Calculated properties

crystal; symmetry; system; functional; result
TiPt₃Si₆; P3m1, #156; -; HSE; electronic DOS in a window of about ±0.2 eV centered on the Fermi energy 0.327 states/eV per atom
Zr3GaO; Cmcm; neutral Zr vacancy (14-fold site), 30-atom cell, from the pure elements; PET-OMat-S (machine-learned potential); defect formation energy 2.17 eV